Calculated properties

HISS gives O-deficient site (V_O) with 2 F added, close to the a-HfO<sub>2</sub>/a-SiO<sub>2</sub> interface (1.5 Å into the a-SiO<sub>2</sub> from interface 1) (remark: one site in one model; shallow levels aren't counted) an only stable charge state within the gap of amorphous HfO<sub>2</sub> of 0.00 e.
transition-state theory on r2SCAN+rVV10 predicts that the reaction O-AlMe2* + H2O → O-AlMe(OH)* + CH4 (co-reactant's ligand exchange; following O-H* + AlMe3 → O-AlMe2* + CH4; the grafted Al is bonded to one O and one OH of the surface) on non-crystalline Ta<sub>2</sub>O<sub>5</sub> bearing 4.7 surface OH groups per nm² (cell area 1.27 nm²) (remark: this method missed its lab check on barriers; a lower path may exist; one patch of a glass that a learned potential made) has a log10 k for the surface reaction of the adsorbed reactant (k in s⁻¹, 400 °C) of 5.1.
hybrid DFT (HSE06) gives Al on Zr's site next to Y on Hf's site in HfZrO4 in Pc (polar orthorhombic phase, Hf and Zr in alternate (001) planes, charge -1, spin 1/2, about C1 symmetry, nucleus: O with 2 Zr at 2.02 to 2.26 Å and 1 Hf at 2.14 Å, 2.59 Å from the atom with the most spin) (remark: this charge is never the stable one) a principal component of A(¹⁷O) with the smallest absolute value of -1.72 MHz, a ¹⁷O A-tensor eigenvalue of intermediate magnitude of -2.04 MHz, a principal component of A(¹⁷O) with the largest absolute value of -39.6 MHz and a core-polarization contribution to the ¹⁷O isotropic hyperfine coupling constant of 10.6 MHz.
r2SCAN on HSE06 geometries predicts that a complex of Mg-site Al and Mg-site B in magnesia (charge +1, spin 1/2, about Cs symmetry, nucleus: O with 1 B at 1.53 Å and 5 Mg at 2.09 to 2.39 Å, 1.53 Å from the atom with the most spin, mean of 2 alike) (remark: in a test radical the isotropic part was over 25% off the all-electron value) has a ¹⁷O isotropic hyperfine coupling constant of -70.8 MHz and an anisotropic part b of the ¹⁷O hyperfine interaction (A∥ = a<sub>iso</sub> + 2b) of -6.20 MHz.
DD-r2SCAN predicts that a complex of the H interstitial and an O interstitial in monoclinic hafnia in P2<sub>1</sub>/c, monoclinic (total spin moment of 1 μB in the +2 charge state and 0 μB in the +1 charge state, with a metastable structure in the +1 charge state) (remark: the pair isn't bound at some charges; one vibration describes it poorly; one charge is only metastable; from an extrapolated curve; such values missed their lab check) has a Huang-Rhys parameter for charge state +2, from the relaxed geometry of charge state +1 of 50.
DFT (PBEsol) predicts that randomly placed Cu atoms on W sites in W in Im-3m (3.0 per 100 lattice sites) has a density ρ of 19.4 g cm⁻³ and a ΔV/V<sub>0</sub> vs. the defect-free crystal with equal site count (uncertainty ≥ 0.5 percentage points) of -0.6 %.
r2SCAN ΔSCF on r2SCAN+rVV10 geometries gives a surface Cu atom (bonded to O; 1.1 Å below the adsorbate-free surface's top heavy atom; one of 4 alike) beside reacted SiHMe3 (split into C3H9Si (on O) and OH (with O from the slab, with no bond to the surface)) on clean Cu<sub>2</sub>O(111) slab (0.81 nm⁻² coverage) (remark: its lab check passed, but had no case like this; another termination may be more stable; the surface is metastable, as it has a lower form; includes a rearrangement of the slab; its calibration, in a metal, may not carry over; other products may be lower; less sure for a transition metal in a compound) a Cu 2p3/2 core ionization energy (relative to the vacuum level of the surface with no adsorbate, calibrated using one experimental peak) of 937.59 eV.
DFT (PBEsol) gives lattice diffusion of Zn in fcc Ir (remark: the same calculation in r2SCAN missed its lab check) an energy penalty for substitutional occupancy by Zn relative to its most stable state there of 0.00 eV and a relative energy of the substitutional Zn–vacancy pair on Ir sites, referenced to the most stable Zn state there of 1.88 eV.
r2SCAN molecular dynamics gives one impact of a neutral 50 eV Ar atom on Mo(110) with 0.5 ML O in threefold hollows, (2×1) (incidence: normal, impact parameters: 0.72 Å (O, 1.1 Å above origin) and 0.97 Å (Mo, 0.1 Å below origin), slab temperature: 0 K, depth origin: topmost host atom, positive downward) (remark: one trajectory, not a mean) a potential energy gain after 41.2 fs of 12.78 eV, a potential energy gain after 52.5 fs of 22.43 eV, a potential energy gain after 63 fs of 19.56 eV, a potential energy gain after 85.4 fs of 21.93 eV, a potential energy gain after 96.5 fs of 27.01 eV and a potential energy gain after 137.5 fs of 21.96 eV.
r2SCAN+rVV10 predicts that a single Sn adatom on Ru(0001) (remark: this method missed its lab check on barriers; the program warned about an electronic state) has an adatom migration barrier for hopping in the most favourable direction of 0.113 eV.
rev-vdW-DF2//r2SCAN+rVV10 predicts that the reaction Ag* + DME(g) → Ag(DME)* (DME = 1,2-dimethoxyethane) at a top Ag atom (originally bonded to 4 Cl) on (100) surface of AgCl (1.81 nm² supercell) (remark: not checked against measurements; the whole slab distorted, so it may not be the real surface) has a reaction energy of the ligand's uptake of -0.63 eV.
r2SCAN+rVV10 predicts that the band of the bend of NH bonded to two Si (the lower in wavenumber of 2 such; 3 modes per cell) at the reacting site before the step N-H* + HfI4 → N-HfI3* + HI on β-Si<sub>3</sub>N<sub>4</sub>(0001) with NH<sub>2</sub> and NH coverages of 6.0 and 6.0 nm⁻² (1.5 nm² surface cell) (remark: not checked against measurements) has an infrared band strength per cell for out-of-plane polarisation of 0.5 km/mol.
DFT (r2SCAN) predicts that a complex of Si-site Mg and Si-site vanadium in 4H-silicon carbide (4H polytype, charge 0, Cs symmetry, local vibrational mode: the 2nd highest of 3, mostly of atoms other than the defect's Mg, in a phonon gap) (remark: its lab check passed, but had no case like this; a nearby empty level may soften the modes too much) has a harmonic wavenumber ν̃ of 682 cm⁻¹, an ω<sub>harm</sub> (96-site cell, 1 k-point) of 711 cm⁻¹, a harmonic mode frequency ω (defect Mg as ²⁶Mg instead of ²⁴Mg) of 682 cm⁻¹ and a harmonic frequency with ¹³C replacing one ¹²C atom 2.08 Å from the defect's Mg of 668 cm⁻¹.
r2SCAN with a full core hole gives an O atom (of a hydroxyl; neighbours In at 2.10 Å (which has 6 O), In at 2.14 Å (5 O); H at 0.995 Å; 1.0 Å from the defect) at interstitial H (charge +1; as a hydroxyl; nearest metals Zn at 2.6 Å, In at 2.6 Å, Ga at 2.6 Å, In at 2.7 Å and Zn at 2.8 Å) in amorphous InGaZnO4 (1 eV broadening, energy scale calibrated to ZnO's measured peak) (remark: not checked against measurements; a learned potential made the glass; includes a lasting rearrangement of the glass) an oxygen K-edge photoabsorption cross section at peak 1 of 2 of 1.45 Mb and a peak absorption cross section at the oxygen K edge (2nd peak out of 2) of 0.42 Mb.
CCSD(T)//ωB97X-D3(BJ) predicts that the gas-phase dissociative electron attachment e⁻ + GeCl3(SMe) → GeCl3 + SMe⁻ (remark: not checked against measurements) has a 0 K thermochemical limit for the reaction of 1.33 eV.
PBEsol on HSE06 geometries predicts that a complex of O-site F and Si-site P in zirconium orthosilicate in I4<sub>1</sub>/amd, tetragonal (charge -1, spin 1/2, about C1 symmetry, nucleus: O with 1 P at 1.65 Å and 2 Zr at 2.18 to 2.24 Å, 4.21 Å from the atom with the most spin) (remark: this charge is never the stable one) has a ¹⁷O isotropic hyperfine coupling constant of -28.0 MHz, an anisotropic part b of the ¹⁷O hyperfine interaction (A∥ = a<sub>iso</sub> + 2b) of -1.68 MHz, a ¹⁷O quadrupolar coupling constant C<sub>Q</sub> of -4.44 MHz and a site spin magnetisation (Voronoi-cell integration) of 0.015 electrons.
ωB97M-V/SMD//B3LYP-D4 gives the first intermediate in the aqueous oxidation of the Si-Si bond of Si(OH)3-SiH2PH2 (a cluster model of phosphorus-doped silicon) by H2O2 (3 further explicit waters, etchant at 1 mol/L, multistep oxidation; at this point: adduct) a WBI(Si–Si_leaving) of 0.82, a net atomic charge of the silicon centre from intrinsic atomic orbitals of 1.52 e and a q<sub>IAO</sub>(leaving Si) of 0.27 e.
LAK with a full core hole on r2SCAN geometries predicts that an O atom (neighbours Ga at 1.82 Å (which has 4 O), In at 2.23 Å (5 O), In at 2.24 Å (5 O)) in non-crystalline In-Ga oxide of metal composition In:Ga = 3:1 (defect-free, melt-quenched sample 3, broadened by 1 eV, energy scale aligned to the experimental peak of ZnO) (remark: not checked against measurements; a learned potential made the glass) has an oxygen K-edge photoabsorption cross section at peak 1 of 3 of 0.99 Mb, a peak absorption cross section at the oxygen K edge (2nd peak out of 3) of 0.85 Mb and an O K-edge absorption cross section at the 3rd of 3 peaks of 0.36 Mb.
hybrid DFT (HSE06) predicts that O-site Se in cubic indium(III) oxide (total spin moment of 1 μB in the +3 charge state and 0 μB in the +2 charge state, with a metastable structure in the +2 charge state) (remark: it has rearranged away from the named sites; one charge is never the lowest (negative U); such energies were too low in their lab check) has a vertical emission energy for radiative electron capture at charge state +3 of 0.20 eV and a vertical absorption energy for exciting an electron from the defect at charge +2 to the conduction band of 2.55 eV.
optB88-vdW//rev-vdW-DF2 gives the MoSi<sub>2</sub>(112) surface reaction SiH<sub>2</sub>I<sub>2</sub>* → SiH<sub>2</sub>I* + I* (tetragonal structure, Si-terminated slab, 5.6 at./nm² of preadsorbed I) (supercell area of 1.24 nm²) (remark: the same calculation in rev-vdW-DF2 missed its lab check on clean surfaces' barriers; the surface itself rearranges; the layer rearranges into a higher form than its reference, and a lower one may exist; an adsorbed state may be short-lived; the barrier may be far too high, as the path may not begin at the reactant's lowest pose; the search may have missed a lower arrangement of the layer) a reverse reaction barrier with respect to separately adsorbed products of 0.88 eV.
ωB97M-V/SMD//B3LYP-D4 gives the aqueous cleavage of the Ge-O bond of Ge(GeH3)3-OGeH3 (a cluster model of germanium's native oxide) by H2O2 (keeping its O-O bond) (explicit solvation by 3 extra waters, 1 molar etchant, direct channel, not via an adduct) (remark: this method missed its lab check; no saddle was found, so a constrained structure stands in for it) a Gibbs energy of the transition state relative to the separated reactants (Ge-O forms and Ge-O breaks, 25 °C) of 107.9 kJ/mol.
HSE06 on r2SCAN geometries predicts that an O atom (bonded to 2 Ga and 1 Zn; 2.88 Å from the defect) at an O vacancy holding two H (charge 0; as two H on metals; the missing O was bonded to 2 Ga and 1 Zn; nearest metals Ga at 1.7 Å, Ga at 1.9 Å, Zn at 2.0 Å, Zn at 3.0 Å and Ga at 3.1 Å) in non-crystalline Ga-Zn oxide of metal composition Ga:Zn = 2:1 (remark: such values missed their lab check; a learned potential made the glass) has a C_Q(¹⁷O) of 6.35 MHz.
HISS predicts that hydrogen interstitial close to the amorphous Al<sub>2</sub>O<sub>3</sub>/amorphous SiO<sub>2</sub> interface (on the a-SiO<sub>2</sub> side, 4.3 Å from interface 2, bonds: 1 O at charge +1, 1 Si at charge -1) (remark: one site in one model; a metastable level in HSE06; its rebonding leaves an atom further out short of a bond; the H stays a proton, with its electrons on the stack's own atoms; the same calculation in HSE06 missed its lab check) has a thermodynamic transition level ε(0/-1) relative to the valence band maximum of amorphous Al<sub>2</sub>O<sub>3</sub> of 4.23 eV.
r2SCAN+rVV10 gives Zn-substituted polar orthorhombic ZrO<sub>2</sub> with Zn on 3.12% of cation sites and 1.56% of the O sites vacant to compensate it ((111) layer under equibiaxial strain of -2%, one Zr<sub>31</sub>ZnO<sub>63</sub> special quasi-random cell, domain-wall-free switching with interchange of spacer and polar sublayers) an average displacement of the anions with respect to the cations of 0.577 Å and an effective charge per anion over the polarization reversal path of -1.97 e.